{"compound": "tetragonal intermetallic LiPuIr", "space_group": "#129", "method": "r2SCAN", "net magnetization [μB/atom]": 0.00}
{"compound": "rhombohedral intermetallic Nb₃Mn₂Co₇", "space_group": "#166", "method": "r2SCAN", "net magnetization [μB/atom]": 1.24}
{"compound": "WNi8", "space_group": "I4/mmm", "method": "r2SCAN", "net magnetization [μB/atom]": 0.18}
{"compound": "WMo2Cl12", "space_group": "P-31m", "method": "r2SCAN+U+rVV10", "net magnetization [μB/atom]": 0.00}
{"compound": "tetragonal gallium hafnium molybdenum oxide (GaHfMoO₆)", "space_group": "#102", "method": "r2SCAN+U", "net magnetization [μB/atom]": 0.00}
{"compound": "tetragonal silver tin fluoride (Ag₄SnF₁₀)", "space_group": "#87", "method": "r2SCAN", "net magnetization [μB/atom]": 0.13}
{"compound": "orthorhombic intermetallic Fe₅Sn", "space_group": "#65", "method": "r2SCAN", "net magnetization [μB/atom]": 2.18}
{"compound": "monoclinic U₆ON₅", "space_group": "#12", "method": "r2SCAN", "net magnetization [μB/atom]": 0.00}
{"compound": "hexagonal europium beryllium oxide (EuBe₃O₄)", "space_group": "#190", "method": "r2SCAN", "net magnetization [μB/atom]": 0.88}
{"compound": "hexagonal intermetallic UPdSn", "space_group": "#194", "method": "r2SCAN", "net magnetization [μB/atom]": 0.00}
{"compound": "hexagonal intermetallic TiFeGa", "space_group": "#189", "method": "r2SCAN", "net magnetization [μB/atom]": 0.00}
{"compound": "rhombohedral Gd₂CCl", "space_group": "#166", "method": "r2SCAN", "net magnetization [μB/atom]": 3.66}
{"compound": "orthorhombic C₆H₄CuN₄O₂", "space_group": "#19", "method": "r2SCAN+rVV10", "net magnetization [μB/atom]": 0.06}
{"compound": "rhombohedral intermetallic Ba₂MgRh", "space_group": "#160", "method": "r2SCAN+rVV10", "net magnetization [μB/atom]": 0.16}
{"compound": "orthorhombic lithium chromium nitride (LiCrN₂)", "space_group": "#33", "method": "r2SCAN", "net magnetization [μB/atom]": 0.25}
{"compound": "NaCaMnO4", "space_group": "Cmcm", "method": "r2SCAN+U", "net magnetization [μB/atom]": 0.00}
{"compound": "monoclinic cesium plutonium fluoride (CsPu₂F₆)", "space_group": "#12", "method": "r2SCAN", "net magnetization [μB/atom]": 1.22}
{"compound": "monoclinic sodium lead nickel oxide (Na₂PbNiO₄)", "space_group": "#10", "method": "r2SCAN+U", "net magnetization [μB/atom]": 0.00}
{"compound": "monoclinic intermetallic CoPdPt", "space_group": "#12", "method": "r2SCAN", "net magnetization [μB/atom]": 0.94}
{"compound": "tetragonal intermetallic Sc₂FePt₉", "space_group": "#123", "method": "r2SCAN", "net magnetization [μB/atom]": 0.43}
{"compound": "rhombohedral CuNi₂AsO₆", "space_group": "#146", "method": "r2SCAN+U", "net magnetization [μB/atom]": 0.00}
{"compound": "KCeP2S6", "space_group": "P21/c", "method": "r2SCAN", "net magnetization [μB/atom]": 0.10}
{"compound": "Eu3OsO7", "space_group": "Cmcm", "method": "r2SCAN", "net magnetization [μB/atom]": 1.64}
{"compound": "Mg4NiO5", "space_group": "C2/m", "method": "r2SCAN+U", "net magnetization [μB/atom]": 0.20}